DFT results

N on O's site near the interface of amorphous Al2O3 on bixbyite In2O3(001), 2.5 Å into the bixbyite In2O3 from interface 1 by HISS (remark: one site in one model; a metastable level in HSE06; includes a wider rearrangement of the stack; an unsure charge correction; the same calculation in HSE06 missed its lab check) → ε(+4/+3) above EV of bixbyite In2O3 2.72 eV